a mean-field microkinetic model on r2SCAN+rVV10//rev-vdW-DF2 (worse than guessing on published processes) run on thermal ALD of CoSi2 on Co/Si-terminated CoSi2(110) from Co(EtCp)2, then SiH4, doses: 10 Pa for 2 s then 100 Pa for 10 s, with 5 s purges (remark: this model missed its lab check; growth from the precursor alone may be false; the model has no sink for the precursor's carbon, so any that stays limits growth; no growth of CoSi2, with solid SiC favoured; that may be false, as this functional puts deposition too far uphill) finished: net Co growth per cycle (100 °C) = 0.00 atoms/nm², net Si growth per cycle (100 °C) = 0.00 atoms/nm², net Co growth per cycle (200 °C) = 0.00 atoms/nm², net Si growth per cycle (200 °C) = 0.00 atoms/nm², net Co growth per cycle (300 °C) = 0.00 atoms/nm², net Si growth per cycle (300 °C) = 0.00 atoms/nm²